{"formula": "CrWN2", "sg": "R3m", "case": "(11-20) surface, 8.5 Å film", "xc": "r2SCAN", "remark": "not the ground state", "work function [eV]": 4.59}
{"formula": "La2NBi (100)", "sg": "P4/nmm, no. 129", "case": "slab thickness = 11.9 Å", "xc": "PBEsol", "work function [eV]": 2.93}
{"formula": "AgPt (010)", "sg": "Pmmn, no. 59", "case": "slab thickness = 11.8 Å", "xc": "PBEsol", "remark": "doubtful: the cells may differ in a second way, such as a distortion that only some of them made, so their differences needn't come from the stated change", "work function [eV]": 5.16}
{"formula": "GaPtSi (101)", "sg": "P4/nmm, no. 129", "case": "slab thickness = 10.1 Å", "xc": "rev-vdW-DF2", "work function [eV]": 4.90}
{"formula": "Zn2Ca2Sr (100)", "sg": "Cmmm, no. 65", "case": "slab thickness = 6.6 Å", "xc": "HSE06", "work function [eV]": 2.66}
{"formula": "SnTa4C2As (11-20)", "sg": "P-6m2, no. 187", "case": "slab thickness = 8.1 Å", "xc": "HSE06", "work function [eV]": 4.22}
{"formula": "TiBi2", "case": "(101) film, about 9 Å thick, with Pb for the outermost Bi", "xc": "PBEsol", "work function [eV]": 3.98}
{"formula": "BiIn2Sr (100)", "sg": "Pmmn, no. 59", "case": "slab thickness = 9.7 Å", "xc": "HSE06", "work function [eV]": 3.52}